According to r²SCAN, AgCuIn [I4mm] (-3% biaxial strain in the (100) plane) has a lowest zone-centre optic mode frequency (negative when imaginary) of 101.6 cm-1. According to rVV10, trigonal PtSn3S6Se2 [P3m1, trigonal] has a lowest zone-centre optic mode frequency (negative when imaginary) of 16.69 cm-1. According to HSE06, Zn2InSb2 [P-3m1] has a lowest zone-centre optic mode frequency (negative when imaginary) of 42.14 cm-1. At the vdW-DF2 level, TaPd2Ni [P4/mmm] (-1.2% biaxial strain in the (001) plane) shows a lowest zone-centre optic mode frequency (negative when imaginary) of 87.34 cm-1. According to PBEsol, orthorhombic GaYO3 [Pcca, orthorhombic] has a lowest zone-centre optic mode frequency (negative when imaginary) of -37.57 cm-1, a mean electronic dielectric constant ε∞ of 4.230 and a directionally averaged long-wavelength refractive index of 2.057. According to PET-OMAD-S (machine-learned potential), orthorhombic W3Ta2Ti [Cmm2, orthorhombic] has a lowest zone-centre optic mode frequency (negative when imaginary) of 25.91 cm-1. According to PBEsol, rhombohedral MgTe [R3m, rhombohedral] (at 1.5 GPa) has a lowest zone-centre optic mode frequency (negative when imaginary) of 29.75 cm-1, an orientation-averaged phonon thermal conductivity at 300 K of 5.083 W/(m·K), a lattice thermal conductivity perpendicular to the c axis at 300 K of 5.207 W/(m·K), a phonon thermal conductivity along the c-axis at 300 K of 4.836 W/(m·K) and a direction-averaged lattice contribution to the thermal conductivity at 300 K with every element isotopically pure of 5.209 W/(m·K). At the HSE06 level, tetragonal AlCuHf [P4/nmm, tetragonal] shows a lowest zone-centre optic mode frequency (negative when imaginary) of 74.13 cm-1. At the HSE06 level, monoclinic SbTe5 [P2/m, monoclinic] (+3% biaxial strain in the (001) plane) shows a lowest zone-centre optic mode frequency (negative when imaginary) of -79.64 cm-1. According to PBEsol, tetragonal ordered CsNaSe0.5Te0.5 [P4mm, tetragonal] has a lowest zone-centre optic mode frequency (negative when imaginary) of 44.25 cm-1, a mean electronic dielectric constant ε∞ of 4.380, an orientation-averaged phonon thermal conductivity at 300 K of 0.820 W/(m·K), a lattice thermal conductivity perpendicular to the c axis at 300 K of 0.934 W/(m·K), a phonon thermal conductivity along the c-axis at 300 K of 0.591 W/(m·K) and a direction-averaged lattice contribution to the thermal conductivity at 300 K with every element isotopically pure of 0.821 W/(m·K). At the PBEsol level, BeAl2SiP4 [I-42m] shows a lowest zone-centre optic mode frequency (negative when imaginary) of 153.6 cm-1. According to SevenNet-l3i5+D3(BJ) (machine-learned potential), triclinic NbS2F2 [P-1, triclinic] has a lowest zone-centre optic mode frequency (negative when imaginary) of 119.7 cm-1. At the HISS level, full-Heusler Ru2VSi (at 7.5 GPa) (remark: not the ground state) shows a lowest zone-centre optic mode frequency (negative when imaginary) of 276.7 cm-1. At the r²SCAN level, full-Heusler AlFeCo2 (+1.5% uniaxial strain along [111]) shows a lowest zone-centre optic mode frequency (negative when imaginary) of 240.7 cm-1. According to PBEsol, Pd2AuZn3 [P4/mmm] (at 10 GPa) has a lowest zone-centre optic mode frequency (negative when imaginary) of 73.71 cm-1. According to PET-MAD-S 1.6 (machine-learned potential), orthorhombic AlNi [Pmmn, orthorhombic] has a lowest zone-centre optic mode frequency (negative when imaginary) of 124.9 cm-1. According to MACE-MPA-0 (machine-learned potential), orthorhombic PtCuMoTa [Pmmm, orthorhombic] has a lowest zone-centre optic mode frequency (negative when imaginary) of 90.56 cm-1. According to HSE06, trigonal Pb3ZnMg2Se3Te3 [P31m, trigonal] has a lowest zone-centre optic mode frequency (negative when imaginary) of 38.23 cm-1. At the r²SCAN level, rhombohedral Sn4PbS5 [R-3m, rhombohedral] shows a lowest zone-centre optic mode frequency (negative when imaginary) of -69.01 cm-1. According to MACE-MPA-0 (machine-learned potential), trigonal Ni2LaMgP2 [P-3m1, trigonal] has a lowest zone-centre optic mode frequency (negative when imaginary) of 95.50 cm-1. According to HSE06, tetragonal Zr3BC3 [P4/mmm, tetragonal] has a lowest zone-centre optic mode frequency (negative when imaginary) of 143.0 cm-1. At the MACE-MPA-0 (machine-learned potential) level, La2MnCoSi6 [Amm2] (-2.25% biaxial strain in the (001) plane) shows a lowest zone-centre optic mode frequency (negative when imaginary) of 100.1 cm-1. According to r²SCAN, orthorhombic GaIr2Y2 [Immm, orthorhombic] has a lowest zone-centre optic mode frequency (negative when imaginary) of 83.01 cm-1. At the PBEsol level, rhombohedral NiBaF6 [R-3m, rhombohedral] (+1% uniaxial strain along [1-100]) shows a lowest zone-centre optic mode frequency (negative when imaginary) of -30.75 cm-1, a mean electronic dielectric constant ε∞ of 3.165 and a directionally averaged long-wavelength refractive index of 1.779.